Simulation summary

At the RPBE level, a freestanding sheet of Bi2MnTe4 (in-plane εxx = εyy = +2%) shows a CBM depth below vacuum of 4.2 eV.

According to DFT-LDA, a sheet of LiO4Br has a CBM depth below vacuum of 5.3 eV.